Computed values

Within DFT-PBEsol, Cs2KIrH6 (space group Fm-3m) is found to have a shear modulus (VRH average) of 12.84 GPa, a modulus of elasticity (Hill average) of 32.89 GPa, a C11 of 38.07 GPa, a C12 of 18.43 GPa and a C44 of 15.37 GPa.
Within DFT-PBEsol, LiCo2GaSe4 (space group I-42m) is found to have a shear modulus (VRH average) of 19.30 GPa, a modulus of elasticity (Hill average) of 51.73 GPa, a maximum site-projected spin moment of 1.747 Bohr magnetons, a Poisson's ratio (Hill) of 0.340 and a longitudinal acoustic velocity (polycrystalline average) of 3.954 km/s.
Cd8S3SeTe4 (space group P3m1) was studied in Stillinger-Weber (force field), where its shear modulus (VRH average) equals 25.71 GPa, its modulus of elasticity (Hill average) equals 65.54 GPa, its C11 equals 81.24 GPa, its C12 equals 31.66 GPa, its C13 equals 29.60 GPa and its C33 equals 92.37 GPa.
Within MACE-MPA-0 (machine-learned potential), ZrCo2As2 (space group I4/mmm) is found to have a shear modulus (VRH average) of 22.19 GPa, a modulus of elasticity (Hill average) of 63.19 GPa, a C11 of 217.0 GPa, a C12 of 90.52 GPa, a C13 of 115.8 GPa and a C33 of 165.7 GPa.
La2GaAl2Ge (space group P-6m2) was studied in SevenNet-0 (machine-learned potential), where its shear modulus (VRH average) equals 21.44 GPa, its modulus of elasticity (Hill average) equals 57.91 GPa, its C11 equals 106.1 GPa, its C12 equals 64.66 GPa, its C13 equals 47.22 GPa and its C33 equals 71.50 GPa.
Within PET-OMAD-S (machine-learned potential), MgLu3N (space group #221) is found to have a shear modulus (VRH average) of 55.38 GPa, a modulus of elasticity (Hill average) of 137.2 GPa, a C11 of 153.1 GPa, a C12 of 54.82 GPa, a C44 of 59.97 GPa and a Poisson's ratio (Hill) of 0.239.
Within MACE-MPA-0 (machine-learned potential), MgFeO2 (space group I41/amd) (remark: doubtful: it relaxed to a cell whose proportions differ from the given one's by over 8%) is found to have a shear modulus (VRH average) of 47.62 GPa, a modulus of elasticity (Hill average) of 128.1 GPa, a C11 of 159.5 GPa, a C12 of 107.0 GPa, a C13 of 132.3 GPa and a C33 of 215.0 GPa.
Within rVV10, SnGeBi2S5 (space group #160) is found to have a shear modulus (VRH average) of 14.56 GPa, a modulus of elasticity (Hill average) of 38.53 GPa, a C11 of 68.31 GPa, a C12 of 34.02 GPa, a C13 of 24.35 GPa and a C33 of 40.83 GPa.
wurtzite CdSe (pressurized to 4 GPa) was studied in DFT-PBEsol, where its shear modulus (VRH average) equals 11.59 GPa, its modulus of elasticity (Hill average) equals 32.97 GPa, its C11 equals 85.88 GPa, its C12 equals 66.14 GPa and its C13 equals 57.87 GPa. In the lab, CdSe (P63mc) at ambient pressure shows a shear modulus of 15.3 GPa, a Young's modulus of 50 GPa and a C13 of 39.3 GPa (single crystal, 298 K). In the lab, CdSe (hexagonal, P63mc) at ambient pressure shows a C11 of 74.1 GPa (single crystal, constant electric field) and a C12 of 45.16 GPa (single crystal, 298 K).
La2PtSe (space group #166) was studied in PET-OMat-S (machine-learned potential), where its shear modulus (VRH average) equals 20.48 GPa, its modulus of elasticity (Hill average) equals 55.18 GPa, its C11 equals 84.71 GPa, its C12 equals 43.34 GPa, its C13 equals 46.71 GPa and its C33 equals 101.2 GPa.
Within PET-OMat-S (machine-learned potential), Na2TlPS4 (space group I-42m) is found to have a shear modulus (VRH average) of 5.78 GPa, a modulus of elasticity (Hill average) of 16.08 GPa, a C11 of 46.18 GPa, a C12 of 16.93 GPa, a C13 of 17.56 GPa and a C33 of 28.59 GPa.
MgHg5Se4Te2 (space group #157) was studied in DFT-PBEsol, where its shear modulus (VRH average) equals 13.11 GPa, its modulus of elasticity (Hill average) equals 35.91 GPa, its C11 equals 63.94 GPa, its C12 equals 40.24 GPa, its C13 equals 32.54 GPa and its C33 equals 76.73 GPa.
Within DFT-PBEsol, MgWO4 (space group #14) is found to have a shear modulus (VRH average) of 8.10 GPa, a modulus of elasticity (Hill average) of 20.81 GPa, a Poisson's ratio (Hill) of 0.284, a longitudinal acoustic velocity (polycrystalline average) of 3.107 km/s and a vt (polycrystal) of 1.706 km/s.
CaSn2 (space group Cmcm) was studied in MACE-MPA-0 (machine-learned potential), where its shear modulus (VRH average) equals 8.70 GPa, its modulus of elasticity (Hill average) equals 23.95 GPa, its Poisson's ratio (Hill) equals 0.377, its longitudinal acoustic velocity (polycrystalline average) equals 2.818 km/s, its vt (polycrystal) equals 1.254 km/s and its Debye temperature derived from elastic moduli equals 139.1 K.
Within vdW-DF3-opt2, RbVN2 (space group #227) is found to have a shear modulus (VRH average) of 37.40 GPa, a modulus of elasticity (Hill average) of 100.8 GPa, a C11 of 140.2 GPa, a C12 of 94.37 GPa, a C44 of 51.97 GPa and a Poisson's ratio (Hill) of 0.347.
Within DFT-HSE06, SrMgSb (space group #139) is found to have a shear modulus (VRH average) of 28.13 GPa, a modulus of elasticity (Hill average) of 68.51 GPa, a C11 of 74.18 GPa, a C12 of 38.50 GPa, a C13 of 14.24 GPa and a C33 of 82.80 GPa.